Computed values

According to rVV10, SrLaCuGa (F-43m) has a density of states N(E) averaged over approximately E_F ± 0.2 eV of 0.750 states/eV per atom and a mean carrier speed at the Fermi energy of 4.120 10⁵ m/s.